PBEsol+D3(BJ) gives Au4 Br1 Cl1 K4 Rb2 [#119] (remark: doubtful: it includes the strain energy of another functional's geometry) an energy of mixing ΔE_mix (reference states: Rb6Au4BrCl and K6Au4BrCl, both in space group I4/mmm) of 1.392 meV/atom.
r2SCAN+D4 predicts that K5RbAu4BrCl [Imm2] (remark: doubtful: it includes the strain energy of another functional's geometry) has an energy of mixing ΔE_mix (reference states: Rb6Au4BrCl and K6Au4BrCl, both in space group I4/mmm) of 1.663 meV/atom.